Computed values

- Si dangling bond with two Si back bonds and one O back bond near the Si(001)/HfO2 interface after S addition, 0.5 Å below the upper HfO2/Si(001) interface (interface 1), in the Si: HSE06 (remark: one site in one model; shallow levels aren't counted; a lower structure may be missing; the passivant also bonds to other atoms; the defect moves or rebonds away from this site) stable defect charge at EF − EV = 0, with EV that of Si 1 e, stable charge state at the Si CBM -1 e
- a regular Si-Si bond with added N near the interface of SiO2 on Si(001) (model 2), 1.9 Å into the Si from interface 1: HISS (remark: one site in one model; shallow levels aren't counted; the defect moves or rebonds away from this site) stable defect charge at EF − EV = 0, with EV that of Si 1 e, stable charge state at the Si CBM 0.00 e